Calculated properties

SCAN+rVV10 predicts that the (100) surface plane of NbMo4 intermetallic (I4/m) (7.1-Å-thick slab) (remark: doubtful: it includes the strain energy of another functional's geometry) has an E_surf of 3.5 J m-2.

PBEsol gives the Al2Si2O7 (010) surface (C2/m) (12.2-Å-thick slab) an E_surf of 1.3 J m-2.

mBEEF predicts that the (001) surface plane of vanadium platinum boride VPtB (Cmcm) (7.3-Å-thick slab) (remark: doubtful: it includes the strain energy of another functional's geometry) has an E_surf of 2.9 J m-2.

HISS predicts that the Ba5SSe4 (100) surface (Immm) (9.2-Å-thick slab) (remark: doubtful: it includes the strain energy of another functional's geometry) has an E_surf of 0.7 J m-2.

PBEsol gives the TaNb3As2P2 (010) surface (Cm) (6.8-Å-thick slab) an E_surf of 2.7 J m-2.

MACE-MPA-0 (machine-learned potential) predicts that the (110) surface plane of HfTiTaPd intermetallic (P4mm) (9.1-Å-thick slab) has an E_surf of 1.7 J m-2.

PBEsol predicts that the (110) surface plane of Ti2Fe intermetallic (I4/mmm) (12.5-Å-thick slab) has an E_surf of 2.1 J m-2.

r2SCAN+D3(BJ)-ATM predicts that the (10-10) surface plane of hafnium iridium gallium germanide Hf3Ir3GaGe2 (P-62m) (22.5-Å-thick slab) (remark: doubtful: it includes the strain energy of another functional's geometry) has an E_surf of 2.8 J m-2.

r2SCAN predicts that the (001) surface plane of Au8ZnAl2 intermetallic (P-1) (6.6-Å-thick slab) (remark: doubtful: it includes the strain energy of another functional's geometry) has an E_surf of 0.8 J m-2.

r2SCAN gives the (100) surface plane of Co8Sn intermetallic (I4/mmm) (11.3-Å-thick slab) an E_surf of 2.4 J m-2.

EAM (force field) predicts that the (110) surface plane of Ag9Cu intermetallic (P4/mmm) (8.1-Å-thick slab) has an E_surf of 1.0 J m-2.

BEEF-vdW predicts that the (100) surface of PdAl3 (Pnma) (13.4 Å film) (remark: doubtful: it includes the strain energy of another functional's geometry) has an E_surf of 1.5 J m-2.

r2SCAN predicts that the (001) surface plane of Sr4Zn intermetallic (I4/m) (8.0-Å-thick slab) has an E_surf of 0.5 J m-2.

r2SCAN+SOC predicts that the (010) surface plane of TiNbMo4 intermetallic (Cmmm) (14.3-Å-thick slab) (remark: doubtful: it includes the strain energy of another functional's geometry) has an E_surf of 4.0 J m-2.

PBEsol predicts that the (010) surface of Ti2VSi2Ge (Cmmm) (12.8 Å film) has an E_surf of 1.3 J m-2.

r2SCAN gives the (100) surface plane of cesium tantalum oxide Cs3TaO4 (I-42m) (9.2-Å-thick slab) an E_surf of 0.4 J m-2.

SG4 predicts that the alpha-hafnium diantimonide (010) surface (11.2-Å-thick slab) (remark: doubtful: it includes the strain energy of another functional's geometry) has an E_surf of 1.1 J m-2.

HISS gives the (0001) surface plane of Rh3Pt intermetallic (P63/mmc) (8.8-Å-thick slab) (remark: doubtful: it includes the strain energy of another functional's geometry) an E_surf of 1.9 J m-2.

PBEsol gives the (110) surface of triclinic CuWO4 (P-1) (10.3 Å film) (remark: not the ground state) an E_surf of 0.8 J m-2.

PBEsol predicts that the (001) surface plane of InSn intermetallic (Pmmn) (13.4-Å-thick slab) has an E_surf of 0.4 J m-2.

PBEsol gives the scandium monoselenide (11-20) surface (P-6m2) (16.3-Å-thick slab) an E_surf of 1.0 J m-2.

HISS predicts that the (11-20) surface of AlSnS2 (R-3m) (6.9 Å film) (remark: doubtful: it includes the strain energy of another functional's geometry) has an E_surf of 0.3 J m-2.

PET-MAD-S 1.6 (machine-learned potential) gives the Pt2GeSi2 (010) surface (P21/m) (7.2-Å-thick slab) an E_surf of 1.3 J m-2.

PET-OMat-S (machine-learned potential) gives the (100) surface plane of FeIr2Pt intermetallic (I-4m2) (5.7-Å-thick slab) an E_surf of 2.5 J m-2.

SevenNet-0 (machine-learned potential) gives the (100) surface plane of ScPd2In7 intermetallic (I4/mmm) (4.5-Å-thick slab) an E_surf of 0.6 J m-2.

HISS gives the (10-10) surface of TaNiSi (P-62m) (21.2 Å film) (remark: doubtful: it includes the strain energy of another functional's geometry) an E_surf of 3.1 J m-2.

optB86b-vdW predicts that the (110) surface plane of rubidium rhodium hydride Rb3RhH6 (Fm-3m) (12.2-Å-thick slab) (remark: doubtful: it includes the strain energy of another functional's geometry) has an E_surf of 0.5 J m-2.

PET-OMat-S (machine-learned potential) gives the Zn3SeTe2 (010) surface (Cc) (12.6-Å-thick slab) an E_surf of 0.3 J m-2.

EAM (force field) gives the (101) surface plane of Fe2Co2Pd intermetallic (I4/mmm) (10.9-Å-thick slab) an E_surf of 1.9 J m-2.

r2SCAN gives the (100) surface of Re3Ru (Imm2) (8.2 Å film) an E_surf of 3.4 J m-2.

LDA predicts that the (100) surface plane of TiCoPtGa intermetallic (I-4m2) (9.6-Å-thick slab) (remark: doubtful: it includes the strain energy of another functional's geometry) has an E_surf of 2.5 J m-2.

r2SCAN predicts that the (110) surface plane of TaNi4Al5 intermetallic (P4/mmm) (4.0-Å-thick slab) has an E_surf of 1.9 J m-2.